First-principles data

ZrO2 with the monoclinic P21/c structure and dual cation substitution by Ba (3.12%) and Mo (3.12%), no applied stress, one SQS realization with cell contents Zr30BaMoO64 by r2SCAN+rVV10 => mean atomic charge of Ba from Bader analysis 1.53 e, mean atomic charge of Zr from Bader analysis 2.68 e, mean atomic charge of Mo from Bader analysis 2.84 e, mean atomic charge of O from Bader analysis -1.32 e